[hybrid DFT (HSE06)] AlGa₂Sb₃ (Cm): calculated E_gap = 0.92 eV
[hybrid DFT (HSE06)] Zn₄La (I4/mmm): calculated E_gap = 0.00 eV
[hybrid DFT (HSE06)] ordered In₀.₅Ga₀.₅Sb (P-4m2), [110], [001] shear strain component = +3.6%: calculated E_gap = 0.27 eV [experiment: unstrained In0.5Ga0.5Sb (alloy, F-43m): band gap = 0.43 eV]
[DFT-PBEsol] Zn₂Cd₂Be₃S₇ (R3m), fixed Be₃Cd₂Zn₂Se₇ cell: calculated E_gap = 1.54 eV
[hybrid DFT (HSE06)] LaBiAl2O6 (R3), +2% biaxial strain in the (0001) plane: calculated E_gap = 4.51 eV
[hybrid DFT (HSE06)] ordered Sc₀.₇₅Al₀.₂₅N (Amm2): calculated E_gap = 3.50 eV
[MS2] MgLi₂I₄ (C2/m): calculated E_gap = 3.84 eV
[hybrid DFT (HSE06)] CaAlF6 (Fm-3m): calculated E_gap = 0.00 eV